Simulation summary

Calculations on an orthorhombic (Pca2_1) ZrO2(111) ferroelectric capacitor with Ru(0001) electrodes at zero bias (6 cation planes thick, hcp Ru strained to fit the film, abrupt single-domain model, polarization counted from cubic fluorite, with 1/2 H added for each outermost cation at its top interface, polarized toward the top interface) with PBEsol on r2SCAN+rVV10 geometries (remark: not checked against measurements) yield an electric field in the film perpendicular to the interfaces (positive in the polarisation direction) of 0.5 MV/cm.
Calculations on a C atom (bonded to 2 H, N and C; C-N 1.48 Å, C-C 1.52 Å) of intact adsorbed Hf(NEtMe)4 on fluorinated m-HfO2(-111) slab with 18.3 F atoms per nm² of surface (surface coverage 0.76 nm⁻²) with r2SCAN ΔSCF on r2SCAN+rVV10 geometries (remark: not checked against measurements; the surface is metastable, as it has a lower form; a bond of the surface opens) yield a C 1s core-level shift with respect to C bound to 2 H, N and C in gaseous TEMAH of 1.60 eV, an initial-state part of the C 1s binding-energy shift relative to C bonded to 2 H, N and C in gaseous Hf(NEtMe)4 of 2.40 eV and a carbon 1s core-level shift, final-state component, relative to C bonded to 2 H, N and C in gaseous TEMAH of -0.80 eV.
With ωB97M-V//ωB97X-D3(BJ), we obtain for the gas-phase insertion CoCl2 + SiF2 → Co(SiClF2)Cl a ratio of the Eckart tunneling-corrected to the uncorrected rate constant for the highest TS at 100 °C of 1, a ratio of the Eckart tunneling-corrected to the uncorrected rate constant for the highest TS at 200 °C of 1, a ratio of the Eckart tunneling-corrected to the uncorrected rate constant for the highest TS at 300 °C of 1 and a ratio of the Eckart tunneling-corrected to the uncorrected rate constant for the highest TS at 400 °C of 1.
With HSE06 on r2SCAN geometries, we obtain for a Ga atom (bonded to 4 O at 1.82 to 1.88 Å) (the 3rd highest in coupling of 3 such) in a-InGaZnO (In:Ga:Zn = 1:4:1) (quenched, defect-free, sample ID 6) (remark: such values missed their lab check; a learned potential made the glass) a ⁷¹Ga quadrupole coupling C_Q (eQV_zz/h) of -13.3 MHz.
With r2SCAN+rVV10//rev-vdW-DF2, we obtain for the reaction Ru(chd)(CO)3* → Ru(chd)(CO)2* + CO* on Al/Ru-terminated RuAl(110) (chd: 1,3-cyclohexadiene) (remark: the same calculation in rev-vdW-DF2 missed its lab check; the barrier may be too low, as DFT didn't follow the whole path; the slab's lower magnetic state isn't used) a forward barrier Ea,fwd, referenced to the adsorbed reactant of 0.24 eV and an ETS relative to the gas-phase reactant of -4.12 eV.
Calculations on Pd impurity in hafnium metal in P6_3/mmc, hexagonal with optB86b-vdW on r2SCAN geometries (remark: the same calculation in r2SCAN missed its lab check on differences between solutes) yield a Q_vac (equilibrium, from the most stable site) of 2.99 eV.
With rev-vdW-DF2, we obtain for Al(CH3)2Cl* → Al(CH3)Cl* + CH3* on the Al/Sc-terminated Al3Sc(111) surface with 16.4 preadsorbed Al atoms/nm² (lateral cell area: 1.16 nm²) (remark: this method missed its lab check on clean surfaces' barriers; the saddle has no imaginary mode on a rigid slab; the surface itself rearranges) an ETS relative to the gas-phase reactant of -1.22 eV.
Calculations on La_Zr–Y_Zr in ordered Hf0.5Zr0.5O2 in Pc, monoclinic (polar orthorhombic phase, Hf and Zr in alternate (001) planes, charge -1, spin 1/2, about C1 symmetry, nucleus: Y with 8 O at 2.14 to 2.92 Å, part of the defect, 2.23 Å from the atom with the most spin) with HSE06 (remark: this charge is never the stable one) yield a N↑ − N↓ in the atom's Voronoi cell of -0.007 electrons, a s-projected spin magnetization within the atom's PAW sphere of -0.002 electrons, a spin-up minus spin-down p occupation in the atom's PAW sphere of -0.003 electrons, a d contribution to the site's PAW-sphere spin magnetisation of -0.008 electrons and a Nf↑ − Nf↓ in the atom's PAW sphere of 0.001 electrons.
With LAK on r2SCAN geometries, we obtain for an O atom (neighbours Zn at 1.90 Å (which has 4 O), In at 2.14 Å (5 O), In at 2.17 Å (6 O), In at 2.48 Å (7 O); 3.91 Å from the defect) at an O vacancy holding one H (charge -1; as H on metal; the missing O was bonded to 3 In; nearest metals In at 1.9 Å, In at 2.0 Å, In at 3.4 Å, In at 3.5 Å and Zn at 3.5 Å) in In-Zn-O in the amorphous phase (In:Zn at. ratio 5:1) (remark: such values missed their lab check; a learned potential made the glass; it may ionize in a larger cell; metals trap two of the electrons, and in HSE06 such forms are almost never as stable as charge +1) a C_Q(¹⁷O) of 2.57 MHz and an EFG tensor asymmetry of 0.28.
With r2SCAN, we obtain for a (111)-oriented aluminium arsenide surface in F-43m, cubic (stepped cleavage, slab 19.7 Å thick, in-plane lattice vectors of 8.03 and 8.03 Å at 60° to each other, top arsenic atom of one face) (remark: may depend on the slab's thickness) a net Bader charge of -1.84 e and a nearest As–Al separation of 2.388 angstrom.
Calculations on a Zn atom (bonded to 3 O; to 4 O without the defect; 2.29 Å from the defect) at an O vacancy holding one H (charge -1; as H on metal; the missing O was bonded to 2 In and 2 Zn; nearest metals Zn at 1.9 Å, In at 2.2 Å, In at 2.3 Å, Zn at 2.3 Å and Zn at 3.0 Å) in a-InGaZnO (In:Ga:Zn = 3:1:1) with r2SCAN (remark: not checked against measurements; a learned potential made the glass; it may ionize in a larger cell; metals trap two of the electrons, and in HSE06 such forms are almost never as stable as charge +1; without the cell's charged background, about 0.2 eV higher per unit of positive charge; with the core hole its sign may differ) yield a Zn 1s BE shift (initial state only) vs. mean Zn BE of the defect-free film of 0.61 eV and an initial-state Zn 1s core-level binding energy shift relative to the same atom in the defect-free structure of 0.68 eV.
With rev-vdW-DF2//r2SCAN+rVV10, we obtain for HNMe2 adsorbed on fluorinated MgO(111), with 13.1 bridging F per nm² (molecularly adsorbed at 1.09 per nm²) (remark: not checked against measurements) an E_ads (negative for stable adsorption) of -0.25 eV.
Calculations on an added Cl atom (bonded to 2 Al at 2.22 to 2.49 Å and 1 Mo at 2.48 Å; 2.2 Å into the amorphous Al2O3 from the electrode's outer plane) at interstitial Cl (2.2 Å into the amorphous Al2O3 from the electrode's outer plane) in a stack of amorphous Al2O3 between Mo(110) electrodes with 6.2 more O per nm² with r2SCAN (remark: one small model of the interface; the stack has a lower, rebuilt form; includes a wider rearrangement of the stack) yield a Bader partial charge q of chlorine (ground state) of -0.85 e and an occupancy gain of the atom carrying the core hole (states within about ±1 eV of EF) of 0.00.
With r2SCAN+rVV10, we obtain for the reaction Ga(CH3)3(g) + H* → Ga(CH3)2* + CH4(g) (exchange with a surface group; the two bonds swap partners) at a surface Ge atom next to Si on H-covered Si(001)-2×1 (2.36 nm² cell) (remark: its k-points omit Γ, so the gap may be too wide) a slab LUMO energy relative to vacuum after the reaction step (any gaseous product removed) of -3.22 eV.
Calculations on the acetic acid attack in water that cleaves the In–O bond of an In(OH)2(H2O)-OIn(OH)2(H2O) cluster used to model In2O3 (3 additional explicit waters, etchant concentration 1 mol/L, via initial coordination of the entering group to the metal) with ωB97M-V/SMD//B3LYP-D4 (remark: this method missed its lab check; includes the metal's uptake of water; the metal may hold too few waters; forms with a further bridge, which can be much lower, were left out) yield a ΔEel(separated reactants → reactant complex) of -143.1 kJ mol⁻¹, a first-intermediate electronic energy (after the metal binds a new group other than water, before bond cleavage) referenced to the reactants at infinite separation of -159.4 kJ mol⁻¹, a relative electronic energy of TS2 (In–O bond forming, separated reactants = 0) of -130.6 kJ mol⁻¹, an electronic energy of IM2 (uncleaved, with a new non-water group attached to the metal) relative to the sum of the isolated reactant energies of -153.7 kJ mol⁻¹ and a ΔE(TS3, In–O cleavage) relative to isolated reactants of -131.6 kJ mol⁻¹.
With r2SCAN+rVV10, we obtain for a gain peak (mostly the antisymmetric C-H stretch of CH2 bonded to two C) in the infrared difference spectrum (after less before, reacting groups only, field normal to the surface, 20 cm-1 line width) of the step Ru(chd)(CO)3 → Ru(chd)(CO)2* + CO (chd = 1,3-cyclohexadiene) on β-Si3N4(0001) functionalized with NH2 at 6.0/nm² and NH at 6.0/nm² (A_cell = 1.5 nm²) (remark: such values missed their lab check in r2SCAN+rVV10; the product may have lower forms) a harm. freq. of 3004 cm-1.
Calculations on substitutional Nb at the Co site 3.0 Å below the Co/Si-terminated CoSi(100) surface with BEEF-vdW on rescaled rev-vdW-DF2 geometries (remark: the same calculation in rev-vdW-DF2 missed its lab check on pure metals; the clean slab may be magnetic) yield a reaction energy for substituting Nb for Co, consuming solid Nb and forming ferromagnetic solid Co of 1.95 eV.
Calculations on the Nb_C defect in carbon in Fd-3m, cubic (charge -1, spin 1, about Td symmetry, nucleus: C with 4 C at 1.54 to 1.56 Å, 2.96 Å from the atom with the most spin, mean of 12 alike) with DD-PBE0 on HSE06 geometries yield a carbon-13 contact hyperfine coupling of 1.54 MHz, a dipolar ¹³C hyperfine coupling constant T (A∥ = a_iso + 2T) of 0.58 MHz and a N↑ − N↓ in the atom's Voronoi cell of 0.007 electrons.
With r2SCAN+rVV10//rev-vdW-DF2, we obtain for MoOBr4 on the Si-terminated (110) surface of Mo5Si3 (remark: the same calculation in rev-vdW-DF2 missed its lab check) an adsorption energy (negative values indicate binding) of -4.22 eV and an energy of formation from Mo(s), HBr(g), H2O(g) and H2(g) of -5.17 eV.
Calculations on C on O's site with added H near the interface of amorphous SiO2 on β-Ga2O3(-201) (3.2 Å into β-Ga2O3 from interface 1) with HISS (remark: one site in one model; shallow levels aren't counted; the passivant doesn't stay bonded at the defect; includes a wider rearrangement of the stack; its depth differs with its charge) yield a stable charge state q for EF at valence-band maximum of β-Ga2O3 of 7 e and a stable charge with the Fermi level at the CBM of β-Ga2O3 of -1 e.
With RPBE on r2SCAN geometries, we obtain for W migration by the vacancy mechanism in PtAl2 in Fm-3m (on Al's site, paired with a vacancy of Al) (remark: not checked against measurements) a solute–vacancy binding energy (positive = attractive) of 0.00 eV.
Calculations on B_Si–Cl_C in 4H-carborundum in P6_3mc, hexagonal (4H polytype, charge +2, on the Si site with 4 C at 1.88 to 1.89 Å and the C site with 4 Si at 1.88 to 1.90 Å, atom: Cl with 3 Si at 2.24 to 2.25 Å and 1 B at 2.37 Å, part of the defect) with HSE06 ΔSCF on r2SCAN geometries (remark: such values missed their lab check, which had only other elements) yield a Cl 2p BE shift referenced to the chlorine-on-carbon defect with charge +3 of -0.70 eV.
Calculations on Ca-doped, O-deficient Pca2_1 HfO2 with Ca on 3.12% of cation sites and O vacancies on 1.56% (charge-compensating) plus 3.12% (uncompensated) of the O sites (stress-free, Hf31CaO61 SQS supercell, one configuration) with HSE06 (remark: not checked against measurements) yield a ⟨ε^S⟩, static relative permittivity of 21.0, a mean high-frequency relative permittivity of 4.65, a low-frequency dielectric constant along [100], the long axis, at constant strain of 18.6, a b-axis static k value at fixed strain of 22.1 and a low-frequency dielectric constant along [001], the polar axis, at constant strain of 22.3.
With LAK on r2SCAN geometries, we obtain for an O atom (of a hydroxyl; neighbours Ga at 1.96 Å (which has 5 O), Ga at 2.05 Å (6 O), Ga at 2.14 Å (5 O); H at 0.992 Å; 0.99 Å from the defect) at interstitial H (charge +1; as a hydroxyl; nearest metals Ga at 2.4 Å, Ga at 2.4 Å, Ga at 2.5 Å, Ga at 2.5 Å and Ga at 2.6 Å) in amorphous Ga2O3 (remark: such values missed their lab check; a learned potential made the glass) a C_Q(¹⁷O) of -4.56 MHz and an EFG tensor asymmetry of 0.49.